DFT results

[DFT (r2SCAN)] GeTi₃C₃Sn [#156]: density of states N(E) averaged over approximately EF ± 0.2 eV = 0.523 states/eV per atom
[rev-vdW-DF2] tungsten molybdenum silicide (W₂MoSi₆) [#12], -1% biaxial strain in the (010) plane: density of states N(E) averaged over approximately EF ± 0.2 eV = 0.082 states/eV per atom
[PBE+rVV10L] platinum thallium silicide (Pt₅TlSi) [#123], +2.25% biaxial strain in the (001) plane, other dimensions held: density of states N(E) averaged over approximately EF ± 0.2 eV = 0.525 states/eV per atom
[DFT-PBEsol] tungsten molybdenum nitride (WMoN₂) [#25], +2% biaxial strain in the (001) plane: density of states N(E) averaged over approximately EF ± 0.2 eV = 0.526 states/eV per atom, ⟨vF⟩ = 5.387 10⁵ m/s, strain energy Es = 19.40 meV/atom, mean in-plane stress (negative in compression) = 15.26 GPa